Calculated properties

r²SCAN predicts that boron in an interstitial position in AlPd4Ca [P4/mmm] has a binding energy of a single interstitial B atom of 2.21 eV, an excess volume of the cell with one added B atom over the pristine cell of 5.2 Å3 and a B-induced change in net cell magnetic moment (one atom added) of 0.00 μB.